Calculated properties

| Formula | Case | Functional | Nitrogen-14 hyperfine interaction tensor eigenvalue closest to zero [MHz] | Intermediate-magnitude principal value of the ¹⁴N hyperfine tensor [MHz] | Largest-magnitude principal value of the ¹⁴N hyperfine tensor [MHz] | Core-polarization contribution to the ¹⁴N isotropic hyperfine coupling constant [MHz] |
|---|---|---|---|---|---|---|
| wurtzite aluminium nitride | (Sc_Al + B_Al) complex, charge +1, spin 1/2, about Cs symmetry, nucleus: N with 3 Al at 1.89 to 1.93 Å, with the most spin | HSE06 | -11.6 | -11.8 | 98.9 | -36.6 |